According to r²SCAN+U, CrVO3 in P1 has a maximum integrated spin magnetization within an atomic sphere of 2.42 μB.
According to r²SCAN, La2Tc2O9 in P-1 has an electron effective mass at 14° from the a axis of 5.9 m_e, an electron mass 9° off the [011] direction of 8.2 m_e and an electron mass 15° off the [01−1] direction of 17 m_e.
According to r²SCAN+rVV10, CdZnAsBr in R3m has a solar absorptivity of the opaque material of 76 %, a fraction of daylight transmitted by a 10-nm-thick film of 68 %, a spectral width of the indefinite-permittivity range of 0.00 eV and an average interband dielectric loss factor ε″ over the 800–2500 nm band of 0.54.
At the r²SCAN level, Hf4InSnC2 in P-6m2 (remark: metallic, and in good metals electrons carry most of the heat) shows a carrier thermal conductivity at 300 K according to the Wiedemann–Franz law of 39 W m-1 K-1, a bulk/shear modulus ratio of 1.44, a v_l of 4.89 km/s, a transverse elastic wave velocity v_t of 2.94 km/s, an average sound speed v_avg of 3.25 km/s, a T_D of 373 K and a κ_min of 0.89 W m-1 K-1.